First-principles data

bare, unpassivated NiSi(010) (space group No. 62, Pnma setting, b shortest), surface Ni atom (bonded to H and 4 Si, and to Si of the adsorbate; 0.1 Å above the adsorbate-free surface's top heavy atom) beside reacted SiH4 (split into SiH3 (on Ni and Si) and H (on Si)), coverage 0.89 × 10¹⁴ cm⁻² by r²SCAN+rVV10 (remark: the thin slab distorts; the surface is metastable, as it has a lower form; other products may be lower) => bond length Ni-H 1.66 Å, shortest bond length Ni-Si 2.25 Å, longest bond length Ni-Si 2.42 Å, bond length Ni-Si (to the adsorbate) 2.50 Å